Computed values

Task: estimate the r²SCAN result for In<sub>4</sub>N<sub>2</sub>PAs (space group P3m1).
Answer: volume 20.8 Å³ per atom

Task: estimate the rVV10 result for Zr2TiTe6 (space group R-3).
Answer: volume 30.3 Å³ per atom

Task: estimate the r²SCAN result for RhCu<sub>7</sub> (space group Fm-3m).
Answer: volume 11.8 Å³ per atom

Q: What does r²SCAN give for Pd3Cu2Ge (space group Cmmm)?
A: The volume is 13.7 Å³ per atom.

Task: estimate the LDA result for Ga<sub>2</sub>Al<sub>2</sub>PBi<sub>3</sub> (space group Amm2).
Answer: volume 27.7 Å³ per atom

Task: estimate the PET-MAD-S 1.6 (machine-learned potential) result for MoPd<sub>2</sub> (space group R-3m).
Answer: volume 15.3 Å³ per atom

Task: estimate the HSE06 result for MgTlO6I (space group P312).
Answer: volume 12.0 Å³ per atom

Task: estimate the HSE06 result for CaMo<sub>2</sub>O<sub>4</sub> (space group I4<sub>1</sub>/amd).
Answer: volume 12.1 Å³ per atom